formula, space group, functional, mean atomic volume [A^3/atom]
Ti2MnB2, Immm, r²SCAN, 10.4
WMoC, P21/c, r²SCAN, 12.4
CsB3S5, P212121, r²SCAN, 24.1
MnCoZn2, I4/mmm, r²SCAN, 12.8